At the PBEsol on r²SCAN geometries level, an extra Mg atom in amorphous Na2Si2O5 (charge +2, mean over cells) (remark: not checked against measurements; a learned potential made the glass; a lower path may be missing) shows a barrier to migrate 10 Å from its lowest site of 2.68 eV.